Calculated properties

H interstitial near the amorphous ZrO₂/amorphous Al₂O₃ interface, distance to interface 2 = 1.6 Å, in a-ZrO₂, CN(O) = 1 at q = +1, CN(Zr) = 2 at q = -1; HSE06 (remark: one site in one model; the H stays a proton, with its electrons on the stack's own atoms; this method missed its lab check); isotropic HFCC (91Zr) of the atom with the largest spin population, charge state 0 36.0 MHz